First-principles data

When the gas-phase reaction Al(OtBu)3 → Al(OH)(OtBu)2 + Me2C=CH2 is calculated with PBE0-D3(BJ) (remark: not checked against measurements), the enthalpy of reaction at 298 K is 66.9 kJ mol⁻¹ and the reaction entropy at a temperature of 298 K and a pressure of 1 bar is 198 J/(mol K).

We ran HSE06 (relaxed in HSE06) on incorporated water (one molecule, as H2O or two hydroxyls) in amorphous In-Ga-Zn-O with [In]:[Ga]:[Zn] = 1:4:1 (at a site beside a void where it rests at charge 0 as two hydroxyls, with O bonded to Ga at 2.01 Å, In at 2.11 Å, and O bonded to Ga at 1.93 Å, In at 2.33 Å) (remark: a learned potential made the glass; not checked against measurements, and a related check on crystals missed; one site in one model) and found that its energy of the hydroxyl pair with respect to the undissociated molecule is -0.67 eV.

When SiHI3 on Ni-terminated delta-Ni2Si(100) (axes b < a < c) is calculated with detailed balance with unit sticking on rev-vdW-DF2 (remark: this method missed its lab check on binding energies; some starts fell apart, so it may be short-lived), the log10 of the rate constant for desorption in s⁻¹ at 200 °C is -8.3, the log10 of the rate constant for desorption in s⁻¹ at 300 °C is -3.9 and the log10 of the rate constant for desorption in s⁻¹ at 400 °C is -0.8.

When extra O atom at an interstitial site in an W(110)/a-HfO2/W(110) sandwich (d = 2.2 Å from the electrode's outermost plane, interface 2, 8.8×10¹³ cm^-2) is calculated with PBEsol (remark: one site in one model; includes another atom's leaving its site), the number of electrons transferred from the defect to the electrode (Bader) is -0.89 and the Bader partial charge of O is -1.27 e.

We ran r2SCAN+rVV10 on Cu(111) + 13.7 Br/nm² (adsorbed on the bare surface) (periodic surface cell, 0.66 nm² in area) (remark: a rebuilt layer, which a real surface needn't reach; from a provisional projection) and found that its mean ICOHP before the modification step for the back bonds to copper that remain intact, at a lifted surface copper atom bonded to 3 of the added bromine atoms is -0.91 eV and its mean ICOHP of the surviving back bonds to copper after modification, for a lifted surface copper atom bonded to 3 of the added bromine atoms is -0.74 eV.

When an O atom (bonded to 2 In and 1 Ga; 3.37 Å from the defect) at interstitial H (charge +1; as a hydroxyl; nearest metals Zn at 2.4 Å, Ga at 2.6 Å, Ga at 2.6 Å, In at 3.1 Å and Zn at 3.2 Å) in amorphous InGaZnO4 of low density (5.53 g/cm³) is calculated with r2SCAN (remark: such values missed their lab check; a learned potential made the glass), the C_Q(¹⁷O) is 5.34 MHz and the EFG asymmetry parameter η is 0.44.

When Al(C2H5)2F adsorbed on Al-terminated Al3Ta(110) is calculated with r2SCAN+rVV10//rev-vdW-DF2 (remark: the same calculation in rev-vdW-DF2 missed its lab check), the adsorption energy E_ads (negative = bound) is -2.01 eV and the formation energy w.r.t. Al(s) + CH4(g) + HF(g) + H2(g) is -0.18 eV.

We ran harmonic transition-state theory on RPBE//rev-vdW-DF2 on scission of surface-bound Al(CH3)2I into surface-bound Al(CH3)I and CH3 on Mo(110) (remark: an adsorbate has partly split; a pose with a barely broken bond is lower; no saddle was found on the path; a reactant or product has no intact minimum; further bonds break past the saddle) and found that its log10(k_rev/s⁻¹) at 300 °C, per site at unit coverages is -5.7.

When *NH3 + *Cl → *NH2 + *HCl on Rh(111) is calculated with r2SCAN+rVV10//rev-vdW-DF2 (remark: not checked against measurements; the slab's lower magnetic state isn't used), the energy change of the surface reaction, each species adsorbed on its own is 1.78 eV.

We ran transition-state theory on optB88-vdW//r2SCAN+rVV10 on the reaction Hf(NMe2)4 → Hf(NMe2)3* + NMe2* (Hf(NMe2)4 = tetrakis(dimethylamido)hafnium) at a full inhibitor layer of bis(dimethylamino)dimethylsilane (bound by SiMe2(NMe2)2 → SiC6H17N2* + ½ H2; 1.9 per nm²) on clean (0001) facet of Ru (1.57 nm² slab cell, gas phase at 10 Pa) (remark: not checked against measurements; from a constrained structure, not a true saddle; the final products' energy is unknown; the inhibitors move aside, over an unknown barrier; with estimated vibrations) and found that its log10 of the net rate per site in s⁻¹ at 150 °C, for this reaction in the absence of competing ones is -26.6, its log10 of the net rate per site in s⁻¹ at 250 °C, for this reaction in the absence of competing ones is -22.8 and its log10 of the net rate per site in s⁻¹ at 350 °C, for this reaction in the absence of competing ones is -20.2.

When the reaction O-[C4H12NSi]* + AlMe3 → O-AlMe2* + [C4H12NSi]Me (AlMe3 = trimethylaluminium) at a full inhibitor layer of bis(dimethylamino)dimethylsilane (bound by SiMe2(NMe2)2 + H* → SiC4H12N* + C2H7N; 1.8 per nm²) on amorphous Al2O3 with 7.2 OH per nm² (1.11 nm² cell) is calculated with ωB97M-V//r2SCAN+rVV10 (remark: not checked against measurements; one patch of a glass that a learned potential made; the slab has a lower form), the energy change of reaction from isolated reactants to adsorbed products is -0.69 eV and the overall energy change of reaction from isolated reactants to isolated products is 0.00 eV.

When wurtzite GaN with 8.33% Mg and 8.33% Hf on the cation sublattice ((0001) growth plane, +2% biaxial strain, one quasi-random Ga40Mg4Hf4N48 simulation cell, free of domain walls) is calculated with r2SCAN (remark: not checked against measurements), the elastic constant C11 is 292 GPa, the elastic constant C12 is 106 GPa, the elastic constant C13 is 95 GPa, the elastic constant C33 is 284 GPa and the elastic constant C44 is 92 GPa.

When the reaction hexyne → C6H9* + H* (by C-H scission, on the surface's metal atoms; hexyne = 3-hexyne) on clean TiN(100) surface (1.16 nm² of surface per supercell) is calculated with rev-vdW-DF2//r2SCAN+rVV10 (remark: not checked against measurements), the annealed-surface reaction energy, separated reactants to adsorbed products is -0.46 eV.

When C_O in monoclinic zirconia [P2_1/c] (charge -1, spin 1/2, on the O site with 4 Zr at a mean 2.21 Å, about C1 symmetry, nucleus: O with 4 Zr at 2.16 to 2.25 Å, 2.69 Å from the atom with the most spin) is calculated with HSE06 (remark: this charge is never the stable one), the smallest-magnitude principal value of the ¹⁷O hyperfine tensor is -3.94 MHz, the ¹⁷O principal hyperfine coupling constant (middle by magnitude) is -4.10 MHz, the ¹⁷O principal hyperfine coupling constant (largest in magnitude) is -19.0 MHz and the core spin-polarisation contribution to A_iso(¹⁷O) is 3.65 MHz.

We ran r2SCAN on a v_Ir-Ta_Ir pair in face-centered cubic iridium (at the global minimum of its migration energy profile) (remark: a rival form or path lies close; the same calculation in PBEsol missed its lab check) and found that its algebraically smallest eigenvalue of Pij, the elastic dipole tensor (positive if the crystal expands) is -8.5 eV, its intermediate principal elastic dipole component (sign convention: positive = expansive) is -4.7 eV and its maximum eigenvalue of the elastic dipole tensor Pij (positive = expansive) is -4.4 eV.

We ran ωB97M-V//r2SCAN+rVV10 on the etch reaction 1/2 Cr2O3(s) + 3 Hhfac(g) → Cr(hfac)3(g) + 1.5 H2O(g) of Cr2O3 bulk [R-3c] (remark: only r2SCAN+rVV10 has a lab check's verdict) and found that its overall reaction energy per atom removed is -0.65 eV.

When a free-standing [110] nanowire (d = 0.48 nm) of cubic gold (Au) [Fm-3m] (3 atoms/cell) is calculated with r2SCAN (remark: this method missed its lab check on elements' work functions), the work function is 5.43 eV.

When the etch step (*Ge)(*Si)(*SiH)SiF + HF(g) → (*Ge)(*Si)SiF2 + *SiH2 (HF breaking the Si-Si dimer bond; Ge in place of one of the site's Si neighbours) on Si(100)-(2×1), with one H on each dimer atom (1.18 nm² cell) is calculated with HSE06-D3(BJ)//r2SCAN+rVV10 (remark: r2SCAN+rVV10 missed its lab check on barriers), the Ea from the adsorbed state is 1.56 eV, the transition-state energy vs. reactants at infinite separation is 1.23 eV and the energy barrier for the back reaction is 2.62 eV.

We ran PBEsol + Boltzmann transport with a constant mean free path on YB12 [Fm-3m] (r2SCAN structure) (remark: the same calculation in r2SCAN missed its lab check) and found that its nH(295 K) from the magnitude of the mean Hall coefficient is 1.31 ×10²² cm⁻³ and its Hall mobility μH at 295 K per nanometer of mean free path is 2.55 cm2/V·s.

We ran PBEsol on In_Ta in cubic tantalum (Ta) [Im-3m] (remark: this method missed its lab check) and found that its relaxation volume ΔV_rel is 2.9 Å³, its slope of the defect formation energy versus biaxial strain in the (110) plane (tensile positive) is -36 meV/% and its strain coefficient of the formation energy for uniaxial stress along [100], tension positive is -10 meV/%.

When rutile-type TiO2 with 1 substitutional Ga on the Ti sublattice and 1 interstitial H per 8-formula-unit cell (lowest-energy arrangement identified, zero stress, space group P1, ideal rutile cell setting with a ≤ b) is calculated with r2SCAN+rVV10 (remark: this method missed its lab check; the cell is polar, so this may be a frozen ferroelectric's response; undoped rutile TiO2 comes out much too soft), the soft phonon frequency for polarization along a is 49 cm⁻¹, the soft-mode frequency along the b axis is 49 cm⁻¹, the soft-mode frequency along the c axis is 101 cm⁻¹, the a-axis soft-mode contribution normalized to the a-axis ionic dielectric constant is 0.34, the soft-mode fraction of the ionic dielectric constant along b is 0.34 and the ratio of the soft-mode dielectric strength to the ionic permittivity along c is 0.57.

When the reaction PHC(CH3)3* → PH2* + CH2C(CH3)2(g) (β-hydride elimination; the group's β H atom goes to the P atom that bore the alkyl) at the two atoms of one dimer (Ge-PHC(CH3)3 and Ge-H) on otherwise H-covered Ge/Si(001)-(2×1) with 1 ML Ge (slab model with a 2.36 nm² lateral cell) is calculated with r2SCAN+rVV10, the new H-P bond length in the product is 1.42 Å.

When C on O's site next to a vacancy of O in wurtzite BeO [P63mc] (in the lowest form on its migration path) is calculated with PBEsol (remark: a rival form or path lies close; not checked against measurements), the relaxation volume of the defect with charge 0 is 9.3 Å³.

When P at a vacancy trap on the Si sublattice of orthorhombic nickel monosilicide (NiSi) [Pnma] (P coordination: 6 Ni + 2 Si, incl. E_f of the Si vacancy, μ_P from P2(g), μ_Si from elemental Si) is calculated with PBEsol on rescaled r2SCAN geometries (remark: not checked against measurements), the E_sol (no ZPE) is -0.95 eV and the solution energy including r2SCAN zero-point energy is -0.91 eV.